Calculations on Ta(CH2)(CH3) adsorbed on N-terminated ε-TaN(10-11) with rev-vdW-DF2 (remark: some starts fell apart, so it may be short-lived) yield a shortest Ta-N distance (adsorbate Ta, surface N) of 1.99 Å, a shortest Ta_ads–Ta_surf distance of 2.79 Å, a shortest C-Ta distance (adsorbate C, surface Ta) of 2.32 Å, a longest Ta-C bond length in the adsorbate of 2.32 Å and a longest C-H bond length in the adsorbate of 1.12 Å.